Simulation summary

rev-vdW-DF2//r2SCAN+rVV10 gives the etch step *Zr + *OH + HI(g) → *Zr-I + H2O(g) (HI turning OH into H2O) on monoclinic-phase ZrO₂(001) hydroxylated to 7.5 bridging OH per nm² (in-plane cell area of 1.07 nm²) (remark: not checked against measurements; a barrierless path may exist) an activation energy Ea with respect to the adsorbed reactant state of 0.08 eV, a ΔE‡ measured from the separated reactants of -0.33 eV, a reverse activation barrier with respect to the adsorbed final state of 0.57 eV and a largest forward energy span between any two states of the reaction profile, including desorption of 1.04 eV.
LAK ΔSCF on r2SCAN geometries predicts that an O atom (of a hydroxyl; neighbours Zn at 1.99 Å (which has 4 O), Zn at 2.07 Å (4 O), In at 2.17 Å (5 O); H at 1.022 Å; 1.02 Å from the defect) at interstitial H (charge +1; as a hydroxyl; nearest metals Zn at 2.4 Å, Zn at 2.5 Å, Zn at 2.5 Å, Zn at 2.6 Å and In at 2.7 Å) in a-In-Zn-O (cation ratio In:Zn = 1:5) (remark: a learned potential made the glass; without the cell's charged background, about 0.2 eV higher per unit of positive charge) has an O 1s core-level binding energy shift relative to the O average in the defect-free film of 1.44 eV.
DFT-r2SCAN gives an O atom (bonded to 1 In and 3 Zn; 3.34 Å from the defect) at interstitial H (charge -1; as H on metal; nearest metals Zn at 1.7 Å, Zn at 1.7 Å, Zn at 2.5 Å, Zn at 2.7 Å and In at 3.0 Å) in a-In–Ga–Zn–O with cation ratio In:Ga:Zn = 2:1:3 (remark: not checked against measurements; a learned potential made the glass; usually not the lowest form at this charge; includes a lasting rearrangement of the glass; without the cell's charged background, about 0.2 eV higher per unit of positive charge; with the core hole its sign may differ) an initial-state O 1s core-level binding energy shift relative to the O average in the defect-free film of -0.25 eV and an O 1s binding energy shift in the initial-state approximation, relative to the same atom without the defect of 0.20 eV.
RPBE//rev-vdW-DF2 gives the reaction SiH2Cl2* → SiH2Cl* + Cl* on Si-terminated Mo3Si(110) precovered with 5.9 I per nm² (1.35 nm² cell) (remark: an adsorbed state may be short-lived; the saddle has no imaginary mode on a rigid slab; the layer rearranges into a higher form than its reference, and a lower one may exist; DFT didn't follow the whole path; the reactant is unbound in this method, so this means little) an activation energy (Ea) relative to the adsorbed reactant state of 2.96 eV.
rev-vdW-DF2 predicts that a 4-atom Nb cluster on hydroxylated α-Al2O3(0001), with 15.3 bridging OH per nm² (lowest form found, unreacted with the surface) (remark: the same calculation in r2SCAN+rVV10 missed its lab check; may include a change of the surface itself; rests on an intact structure that is metastable against reacting with the surface) has an energy cost of splitting off one atom as an isolated adatom of 4.25 eV.
DFT-r2SCAN gives RuSi in Pm3̄m (uniaxial deformation normal to the (100) planes, Poisson effect suppressed) (remark: run without spin, though a magnetic state lies lower at the highest stress; past the first instability in r2SCAN) a deformation energy ΔE at 30% strain in tension of 824.5 meV/atom, a deformation energy ΔE at 33% strain in tension of 933.2 meV/atom, a deformation energy ΔE at 36% strain in tension of 1043.7 meV/atom, a deformation energy ΔE at 39% strain in tension of 1155.5 meV/atom, a deformation energy ΔE at 42% strain in tension of 1267.8 meV/atom and a deformation energy ΔE at 45% strain in tension of 1380.0 meV/atom.
ωB97X-D3(BJ) gives the transition state for the gas-phase ligand-exchange reaction GeCl₄ + In(CH₃)₃ → GeCl₃CH₃ + In(CH₃)₂Cl (reaction path with spin multiplicity 1) a magnitude of the imaginary wavenumber of 189 cm^-1 and a total Hirshfeld charge of the reactant 1 fragment of -0.03 e.
transition-state theory with Eckart tunneling on ωB97M-V//ωB97X-D3(BJ) predicts that the oxidative addition reaction [Ir(cod)(acac)] + SiH₂Cl₂ → [IrH(SiHCl₂)(cod)(acac)] in the gas phase (acac: acetylacetonate, cod: 1,5-cyclooctadiene) (remark: this method missed its lab check on rates; overstated, as the saddle lies below the reactants; may be far slower at low pressure) has a high-pressure-limit log₁₀(reaction efficiency per collision) at 100 °C of -6.9, a high-pressure-limit log₁₀(reaction efficiency per collision) at 200 °C of -6.8, a high-pressure-limit log₁₀(reaction efficiency per collision) at 300 °C of -6.8 and a high-pressure-limit log₁₀(reaction efficiency per collision) at 400 °C of -6.7.